Calculated properties

crystal	symmetry	case	functional	result	experiment
orthorhombic ordered NbAs0.5P0.5	Imm2	-	r2SCAN	elastic constant (C44) 107 GPa; elastic constant (C55) 97.8 GPa; elastic constant (C66) 178 GPa	-
Ag3CrF6	R-3c	-	r²SCAN+U	site moments (Cr) 2.42 μB	-
triclinic CsTl2PuI6	P1	-	r²SCAN+rVV10	sizes of spin moments (with spin-orbit coupling, Pu) 4.76 μB	-
monoclinic Li2VO2F	C2/m	-	r²SCAN+U	largest spin moment within a sphere 1.47 μB	-
orthorhombic K2NaInAs2	Ibam	-	r²SCAN+rVV10	shear modulus 14.8 GPa; Young's modulus 37.1 GPa; Poisson ratio 0.26; density 3.53 g/cm³; hydrostatic bulk modulus 25.4 GPa; universal anisotropy index 0.41	K2NaInAs2 (orthorhombic): density = 3.461 g/cm³ (calculated from X-ray cell)
orthorhombic MoIr2	Cmcm	-	r2SCAN	interband ε2 (3 eV) 33; interband ε2 (5 eV) 14	-
rhombohedral Rb2LaZn3F12	R-3m	-	r2SCAN	magnetisation 0.043 T; spin polarisation at Fermi level -99 %	-
hexagonal Cu6ZnSn	P-6m2	-	r2SCAN	wavelength (dip in reflectance) 470 nm; reflectance (dip in reflectance) 49 %	-
orthorhombic Cs3Ge2Br4Cl3	Imm2	-	HSE06	calculated least direct gap 1.75 eV; calculated band gap with spin-orbit coupling 1.70 eV	-
trigonal RbGaSiO4	P31c	-	r2SCAN	volume 15 Å³ per atom	-
orthorhombic Y2Cu5Ga3	Ibam	-	r2SCAN	electrons per atom (filled shells, Ga 4p) 2.7; band centre from the Fermi level (filled shells, Ga 4p) -2.74 eV	-
cubic Nb4Ru7Ge6	Im-3m	99Ru Mössbauer spectrum	r2SCAN	mean isomer shift against Ru metal -0.30 mm/s	-
triclinic Sn2Te3	P-1	-	r²SCAN+rVV10 shifted to the HSE06 gap	refractive index at 589 nm (at 27° from b) 4.12; refractive index at 589 nm (at 52° from a) 4.83; refractive index at 589 nm (at 18° from c) 5.05	-
monoclinic La6SbS5	C2/m	-	r²SCAN+rVV10	elastic constant (C11) 133 GPa; elastic constant (C12) 43.4 GPa; elastic constant (C13) 62.3 GPa; elastic constant (C22) 134 GPa; elastic constant (C23) 62.5 GPa; elastic constant (C33) 114 GPa	-
Mn7(PO4)6	P-1	-	r²SCAN+U	other spins edge below the valence band top 0.23 eV; other spins edge above the conduction band bottom 2.38 eV	-
monoclinic InPSe2S2	C2	-	r²SCAN+rVV10 shifted to the HSE06 gap	refractive index at 589 nm (along b) 2.61; refractive index at 589 nm (nearly perpendicular to the bc plane) 2.63; refractive index at 589 nm (at 9° from c) 2.70	-
triclinic BiRuO5	P1	-	r²SCAN+rVV10	sizes of spin moments (with spin-orbit coupling, Ru) 0.43 μB	-
tetragonal SrPt2GaSi	P4/nmm	-	r2SCAN	reflectance (450 nm) 50 %; reflectance (550 nm) 68 %; reflectance (633 nm) 67 %; reflectance (650 nm) 67 %	-
TiCu4	Pnma	-	r2SCAN	elastic constant (C11) 260 GPa; elastic constant (C12) 89.3 GPa; elastic constant (C13) 132 GPa; elastic constant (C22) 290 GPa; elastic constant (C23) 88.5 GPa; elastic constant (C33) 275 GPa	-
Mg6Ag5Sn	Immm	-	r2SCAN	interband ε2 (3 eV) 6.0; interband ε2 (5 eV) 2.2	-
orthorhombic Tl3PbI5	P212121	-	r²SCAN+rVV10	mean Bader basin volume (Tl) 31.5 Å³; mean Bader basin volume (Pb) 27.1 Å³; mean Bader basin volume (I) 44.8 Å³	-
monoclinic Ba2CoCl6	P21/c	-	HSE06	sizes of the largest moments within atomic spheres (Co) 2.67 μB	-
YFe2GaC	Cmcm	-	r2SCAN	shear modulus 56.6 GPa; Young's modulus 148 GPa; Poisson ratio 0.31; density 6.56 g/cm³; hydrostatic bulk modulus 126 GPa; universal anisotropy index 1.5	-
Ni7Pt5	Pmmm	-	r2SCAN	calculated band gap 0.0 eV	-
Y2Mo3O12	Pba2	-	r2SCAN	calculated band gap 4.0 eV	Y2Mo3O12 (phase not stated): optical gap = 4.1 eV (undoped, sol-gel sample, absorbs water, optical absorption)
tetragonal LaIr2Zn2	P4/mmm	-	r2SCAN	states at the Fermi level per eV per atom of its element (La 5d) 0.40; states at the Fermi level per eV per atom of its element (La 4f) 0.043; states at the Fermi level per eV per atom of its element (Ir 5d) 0.57; states at the Fermi level per eV per atom of its element (Zn 3d) 0.017	-
rhombohedral RaSrS2	R-3m	-	r²SCAN+rVV10	electron effective mass 0.44 electron masses	-
orthorhombic Sc5MgNi6	Immm	-	r2SCAN	mean Bader charge (Sc) 1.48 e; mean Bader charge (Mg) 1.54 e; mean Bader charge (Ni) -1.49 e	-
orthorhombic TbMnGe	Pnma	-	r2SCAN	nearest neighbours (Mn–Ge) 2.60 Å; nearest neighbours (Tb–Ge) 3.00 Å	-
Cr2CoGe	F-43m	-	r2SCAN	site moments (Co) 1.12 μB	-
Rb2LiCoF6	Immm	-	HSE06	sizes of the largest moments within atomic spheres (Co) 3.22 μB; sizes of the largest moments within atomic spheres (F) 0.11 μB	-
tetragonal KCmS4	P4/nbm	-	HSE06	calculated band gap 2.1 eV	-